First-principles data

Ti2TaNbN4 in P3m1 | DFT (PBEsol) | lowest zone-center optical phonon frequency (negative if imaginary): 65.71 cm⁻¹
ordered In0.5Al0.5Pb in #123 | DFT (PBEsol) | average volume per atom: 26 A^3/atom
RuSeF in #156 | r2SCAN-L (remark: doubtful: it includes the strain energy of another functional's geometry) | E_f: -0.8 eV per atom
Hf2Cr3Mn in R-3m | HISS | lowest zone-center optical phonon frequency (negative if imaginary): 166.7 cm⁻¹
ordered In0.5Ga2.5N2As in #1 | vdW-DF2 (remark: doubtful: it includes the strain energy of another functional's geometry) | E_f: 0.0 eV per atom
wurtzite magnesium telluride in #186, biaxial ε_∥ = -0.75%, (0001) plane | PET-OMAD-S+D3(BJ) (machine-learned potential) | strain-induced change in total energy: 0.637 meV atom⁻¹ | avg. in-plane stress (+ = tension): -0.436 GPa
TaTiCN in P-6m2, on the lattice of TaWCN | MS1 | density of electronic states g(E) within roughly 0.2 eV on either side of the Fermi level: 0.692 states/eV per atom
intermetallic Ti3Ni in #123, keeping the Zr3Ni lattice | r2SCAN meta-GGA | resistivity–mean free path product in the basal plane: 12.53 10⁻¹⁶ Ω m² | ρλ along the c-axis: 20.75 10⁻¹⁶ Ω m²
Ti2Si3C5 in #156 | OFR2 | conduction-band effective mass: 0.71 m₀
Cs3KRb2Au3I3 in #8 | HSE06 hybrid DFT | computed smallest direct gap: 3.637 eV
Cs2TiSe3 in Cmcm, -1% biaxial strain in the (010) plane | HSE06 hybrid DFT | computed smallest direct gap: 1.754 eV | strain-induced change in total energy: 0.940 meV atom⁻¹ | avg. in-plane stress (+ = tension): -0.429 GPa
ordered Be2Zr0.5Ti0.5 in #71 | HISS | B_0: 130 GPa
Zn3Te2O in #36 | DFT (PBEsol) | B_0: 70 GPa
Y3PS2 in P-3m1 | MS2 | E_f: -2.1 eV per atom
lead mercury zinc sulfide Pb3Hg2ZnS6 in #156 | HSE06 hybrid DFT | computed smallest direct gap: 1.285 eV
silver copper aluminum telluride AgCuAl2Te4 in #121 | DFT (PBEsol) | average volume per atom: 28 A^3/atom
Zn6SSe4Te in #156 | PET-MAD-S 1.6 (machine-learned potential) | E_f: -0.8 eV per atom
lanthanum cobalt iridium germanide La2CoIrGe2 in #115 | BEEF-vdW | magnetization M: 0.1 μB/atom
ScSbS in P4/nmm | SevenNet-0 (machine-learned potential) | average volume per atom: 23 A^3/atom
intermetallic Hf2MnIr in #225 | r2SCAN-L | density of electronic states g(E) within roughly 0.2 eV on either side of the Fermi level: 0.192 states/eV per atom
HgBe4Se4Te in #44 | LAK | computed smallest direct gap: 2.068 eV
ordered CuIn0.5Ga0.5O2 in #58 | DFT-LDA | computed bandgap energy: 0.8 eV
cadmium vanadium telluride CdV2Te4 in #12, keeping the MgV2Te4 lattice | HSE12 | magnetization M: 0.6 μB/atom
YB2C2 in #140 | LAK | average volume per atom: 10 A^3/atom
intermetallic LaRuSn3 in #107 | DFT (PBEsol) | elastic tensor component C33: 129.2 GPa | elastic tensor component C44: 22.63 GPa | unscreened plasma energy averaged over polarisation directions: 3.506 eV | intraband plasma frequency ω_p (E ∥ ab): 3.025 eV | bare c-axis plasma frequency ω_p,c: 4.309 eV | product of resistivity and electron mean free path, averaged over directions: 22.11 10⁻¹⁶ Ω m²
BSiPN4 in #146 | DFT (PBEsol) | B_0: 213 GPa
rubidium thallium potassium hydride Rb2TlKH4 in #65 | r2SCAN meta-GGA | average volume per atom: 24 A^3/atom
intermetallic VRh2Pt in #123 | DFT (PBEsol) | lowest zone-center optical phonon frequency (negative if imaginary): 107.8 cm⁻¹ | phonon-induced electrical resistivity parallel to the basal plane at 300 K: 17.94 μΩ·cm | e-ph resistivity at 300 K (I ∥ c): 19.62 μΩ·cm | electron-phonon coupling constant λ: 0.392 | 300 K electron mean free path: 5.482 nm
K4H2ClBr in #10, at 2 GPa | G0W0+BSE | lowest direct exciton binding energy: 1.115 eV | energy of the lowest optically active exciton: 5.726 eV | index of refraction at 589 nm (excitons included): 1.683
ordered In0.25Ga0.75As in #38 | PET-OMAD-S (machine-learned potential) | average volume per atom: 25 A^3/atom
Pb3CdS2Se2 in #160 | HSE06 hybrid DFT | lattice constant a: 4.202 Å | unit-cell parameter c: 41.19 Å | calculated density: 7.561 g/cc | mean nearest-neighbour (NN) spacing: 2.938 Å | shortest Pb–neighbor distance in the first coordination shell: 2.966 Å | longest Pb–neighbour distance in the first coordination sphere: 3.059 Å
zirconium aluminum carbide ZrAlC2 in #123 | r2SCAN meta-GGA (remark: without LO-TO splitting) | highest phonon wavenumber at q = 0 (without LO–TO splitting): 668 cm⁻¹